Within DFT (PBEsol), LiYTi2O6 (space group R3) is found to have a cell volume per atom of 10.8 Å³/atom. Within HSE06 hybrid DFT, Y3N2 (space group R-3m) is found to have an electronic DOS in a window of about ±0.2 eV centered on the Fermi energy of 0.425 states/eV per atom.